RbPb2Sn2 (#139) by r2SCAN+rVV10 → formation enthalpy -0.15 eV per atom
KLiSi2O5 (#4), (100) surface by r²SCAN → valence band maximum below the vacuum level 5.00 eV
MgCdSeS (#156) by derived from AMSET without the carriers' screening of phonons (r2SCAN's bands fitted to HSE06's, with spin-orbit coupling), and from the phonons' Boltzmann equation (r2SCAN+rVV10) → maximum p-type thermoelectric figure of merit at 900 K (κL scaled from 300 K) 0.201
Y6Ir2O (#14) by r²SCAN → magnetic moment 0.03 Bohr magnetons per atom
SrCaLaBiO6 (#7) by r2SCANh, of the electrons alone, at long wavelengths → birefringence 0.033, refractive index 1.987
Hf(CN2)2 (#60) by Boltzmann equation in r2SCAN → Wigner coherence term as a fraction of the total lattice thermal conductivity at 300 K (r2SCAN, Boltzmann transport) 18.47 %, r2SCAN Boltzmann-transport lattice thermal conductivity anisotropy (highest/lowest direction) at 300 K 1.92, lattice contribution to the thermal conductivity along the least conducting axis at 300 K, calculated by solving the BTE with the r²SCAN functional 1.44 W/m·K, r2SCAN BTE mode-averaged phonon linewidth normalized by frequency at 300 K 3.59 %, mean phonon thermal conductivity at 300 K calculated with the r2SCAN functional 1.9 W/m·K
ZnSb4O9 (#13) by r²SCAN → lattice thermal conductivity κa at 300 K from r2SCAN BTE calculations 2.95 W/m·K, b-axis κl at T = 300 K obtained by solving the BTE with the r²SCAN functional 3.28 W/m·K, phonon thermal conductivity along the c axis at 300 K from r2SCAN Boltzmann transport calculations 4.33 W/m·K, phonon mean free path at 50% cumulative lattice thermal conductivity at 300 K (BTE, r2SCAN) 48.2 nm, lattice contribution to the thermal conductivity at 300 K (directional average, single isotope per element, r2SCAN + BTE) 3.49 W/m·K, fractional four-phonon contribution to the inverse lifetime of heat-carrying phonons at 300 K from Boltzmann transport theory at the r2SCAN level 8.2 %
In3AlP4 (#215) by r2SCAN+rVV10 → magnetic moment 0.00 Bohr magnetons per atom
CaNdCoO4 (I4mm) by r2SCAN+U → formation enthalpy -2.72 eV per atom
NiAs2O6 (#162) by HSE06 → computed smallest direct gap 5.00 eV
Tb3Co2Ge3 (#63) by Meep, on r2SCAN → WGP extinction ratio at 365 nm 27.8 dB, wire-grid polarizer transmittance at 365 nm 65 %
brannerite-type ZnV2O6 by r²SCAN → ε∞ 5.31, min. optical phonon freq. 73 cm⁻¹, max. Gamma-point phonon frequency (incl. LO/TO splitting) 987 cm⁻¹
YInSe3 (#62), wavelength: 980, thickness: 1500, diameter: 20, bias: 2, gap: HSE06, bands: hse06 by a photodiode's simulation (drift-diffusion, with HSE06's gap and carriers and r2SCAN+rVV10's spectrum) → quantum efficiency η at λ = 980 nm 0.00 %, product of 3 dB bandwidth and QE 0.00 GHz
Sc3AlC4 (#8), spin-orbit: if heavy by anisotropic Eliashberg theory in r2SCAN → anisotropic Eliashberg Tc with the r2SCAN functional (incl. SOC correction, if any) 0.0 K
Sm2PbTe (I41/amd) by r2SCAN+rVV10 → volume per atom 31.4 Å³/atom
NbICl3 (#71) by r2SCAN+rVV10 → volume per atom 28.4 Å³/atom
Cs3O (#193), (20-21) surface by r2SCAN+rVV10 → specific surface energy 0.13 J/m^2
BaO3 (Aea2) by PBE0 → volume per atom 17.0 Å³/atom
Ga4Al2O9 (C2/m) by an independent-particle absorption spectrum (r2SCAN, shifted to HSE06's gap) → computed absorption onset offset E_onset − Eg 0.10 eV, birefringence at a wavelength of 589 nm 0.020, RI at 589 nm 1.82
NbRhP (#62) by PBEsol with the coupling to phonons → electronic specific heat coefficient γ 8.96 mJ/(mol K²)
BaCu4As2 (#166) by r²SCAN → formation enthalpy -0.40 eV per atom
PdS (#131), (201) surface by r²SCAN → specific surface energy 0.78 J/m^2
LaAsO4 (#141) by r²SCAN → magnetic moment 0.00 Bohr magnetons per atom
AlSiCN (#156) by r²SCAN → formation enthalpy -0.93 eV per atom